crystal & space group & method & lowest zone-center optical phonon frequency (negative if imaginary) [1/cm] \\
\hline
YRh2GaSi & P4/nmm & GGA-PBEsol & 71.19 \\